DFT results

With r²SCAN on HSE06 geometries, we obtain for Mn on Zr's site in monoclinic ZrO2 (P21/c) (charge +2, spin 1/2, about C1 symmetry, nucleus: Zr with 7 O at 2.03 to 2.33 Å, 3.94 Å from the atom with the most spin) (remark: hardly checked against measurements for such a metal; the ground state is unsure; may be spin-contaminated; the isotropic part lacks core polarization; in a test radical the isotropic part was over 25% off the all-electron value) an axial ⁹¹Zr hyperfine coupling b (A∥ = a + 2b) of -1.15 MHz.